Simulation summary

With HSE06 at r2SCAN's lattice, we obtain for the O–Ti complex (O$_\text{C}$–Ti$_\text{Si}$) in 4H-SiC [P6$_3$mc] (polytype 4H, total charge Q = -1, local symmetry Cs) a ⟨d(O–Si)⟩ over 2 Si neighbors of the defect O of 1.686 Å.